Se5Sn3 (Pnma, No. 62) by r²SCAN+rVV10 → crystallographic density D_x 5.38 g/cm3, decomposition energy (negative if stable) 47 meV per atom, crystal binding energy relative to isolated atoms 3.39 eV/atom
As2Cu2MnO8Zn (C2/m, No. 12), start: HSE06 by DFT (HSE06) → bandgap of the HSE06 calculation used as input to G0W0 1.63 eV
CeH4Y (P4/mmm, No. 123) by r2SCAN meta-GGA (remark: the magnetic order is undecided) → maximum local moment m_max 0.94 Bohr magnetons, μ_0M_s 0.18 T, magnitude of the spin polarisation P at the Fermi energy 31 %
Al9Mn3Nb (P6_3/mmc, No. 194) by r2SCAN meta-GGA → shear modulus 61 GPa, Young's modulus (Y) 152 GPa
O4RuTi (Pmn2_1, No. 31) by r²SCAN+U → K_0 246 GPa
NaInSb (P-3m1), (10-10) surface by r²SCAN+rVV10 → E_surf 0.5 J/m2
AsCa3P (Ibca, No. 73) by diffusion Monte Carlo on cohesion (with LDA's fixed nodes, against r²SCAN) → DMC correction to the cohesive energy -0.25 eV/atom
Ti4Cr2Ge5 (Ibam), (110) surface by r2SCAN meta-GGA → E_vac − E_F 5.0 eV